First-principles data

w-AlN with 25% of the cation sites occupied by Mg and 25% by Hf (dopants in every other c-plane only), supercell of Al24Mg12Hf12N48, σ_ij = 0 for all components
functional: r2SCAN+rVV10
mean Born effective charge of Mg (perpendicular to c): 1.87 e
mean Born effective charge of Mg (along c): 1.96 e
mean Born effective charge of Al (perpendicular to c): 2.61 e
mean Born effective charge of Al (along c): 2.82 e
mean Born effective charge of Hf (perpendicular to c): 3.61 e
mean Born effective charge of Hf (along c): 3.78 e

polar orthorhombic (Pca21) HfO2 with Mg on 3.12% of the cation sites and compensating vacancies on 1.56% of the O sites, (111) film at -1% biaxial strain, one quasi-random Hf31MgO63 cell
functional: r2SCAN+rVV10
mean Born effective charge of Mg: 2.26 e
mean Born effective charge of Hf: 5.17 e
mean Born effective charge of O: -2.58 e